With DFT (PBEsol), we obtain for Li2AgGe in F-43m (remark: without LO-TO splitting) a highest Γ-point phonon frequency of 377 1/cm. Calculations on Al2AsSb in P-4m2 (+2% equibiaxial strain in (001), other strain components zero) with DFT (PBEsol) yield a computed Eg (direct) of 0.607 eV. Calculations on Cd2STe in P-4m2 with PET-OMAD-S (machine-learned potential) yield a Hill shear modulus of 14.54 GPa, a modulus of elasticity (Hill average) of 39.65 GPa, a stiffness matrix element C11 of 75.80 GPa, a stiffness matrix element C12 of 28.83 GPa, a stiffness matrix element C13 of 40.97 GPa and a stiffness matrix element C33 of 61.16 GPa. Calculations on Ga2AlAs3 in I-4m2 (ε_[100] = +1.5%, uniaxial) with PET-MAD-S 1.6 (machine-learned potential) yield a strain energy of 1.681 meV per atom and an applied uniaxial stress (σ > 0 for tension) of 1.550 GPa.